Task: estimate the HSE result for interstitial Ru in diamond cubic Si [Fd-3m] (charge 0, spin 1, about Td symmetry, nucleus: Si with 4 Si at 2.35 to 2.36 Å, 5.93 Å from the atom with the most spin, mean of 12 alike) (remark: the isotropic part lacks core polarization).
Answer: Fermi-contact hyperfine coupling a for silicon-29 -2.09 MHz and A_dip(²⁹Si) (A∥ = A_iso + 2A_dip) -0.29 MHz

Task: estimate the PBEsol on HSE06 geometries result for O replacing C in 3C-silicon carbide [No. 216] (3C polytype, charge +1, spin 1/2, about Td symmetry, nucleus: Si with 4 C at 1.88 to 1.92 Å, 2.99 Å from the atom with the most spin, mean of 12 alike) (remark: the cell is far too small for this state; the isotropic part lacks core polarization).
Answer: Fermi-contact hyperfine coupling a for silicon-29 -1.09 MHz and A_dip(²⁹Si) (A∥ = A_iso + 2A_dip) -0.36 MHz

Q: What does PBEsol on HSE06 geometries give for C replacing Si paired with a vacant N site in beta-silicon nitride (charge 0, spin 1/2, on the N site with 3 Si at a mean 1.73 Å, about Cs symmetry, nucleus: Si with 3 N at 1.75 to 1.77 Å, 3.28 Å from the atom with the most spin) (remark: the isotropic part lacks core polarization)?
A: The Fermi-contact hyperfine coupling a for silicon-29 is -10.7 MHz and the A_dip(²⁹Si) (A∥ = A_iso + 2A_dip) is -1.51 MHz.